Calculations on C8H7BrO2 in P-1 with rVV10 (remark: doubtful: the cell isn't fully relaxed) yield a mh* (harmonic average over directions) of 2.942 m₀. Calculations on trigonal Mg6SeS2Te3 in P31m, trigonal with TASK (remark: doubtful) yield a mh* (harmonic average over directions) of 0.586 m₀. With r²SCAN, we obtain for monoclinic CdHgZn6Te8 in Cm, monoclinic (+1.5% [010] uniaxial strain) a mh* (harmonic average over directions) of 0.276 m₀, a total energy per atom referenced to zero strain of 1.125 meV atom⁻¹ and a tension-positive uniaxial stress of 0.815 GPa. Calculations on rhombohedral Sr2SbI in R-3m, rhombohedral with mBJ yield a mh* (harmonic average over directions) of 0.729 m₀. Calculations on CsNa2SbSe4 in I-42m (+0.8% uniaxial strain along [100]) with GGA-PBEsol yield a mh* (harmonic average over directions) of 1.832 m₀, a total energy per atom referenced to zero strain of 0.209 meV atom⁻¹ and a tension-positive uniaxial stress of 0.217 GPa. Calculations on tetragonal BaSrCa2Sb2O in I4mm, tetragonal with r²SCAN yield a mh* (harmonic average over directions) of 0.263 m₀. With mBJ, we obtain for tetragonal NaAgGa2Se4 in I-42m, tetragonal (remark: doubtful) a mh* (harmonic average over directions) of 1.183 m₀. With GAM, we obtain for rhombohedral ZnB2SiO6 in R-3, rhombohedral (remark: doubtful) a mh* (harmonic average over directions) of 1.673 m₀.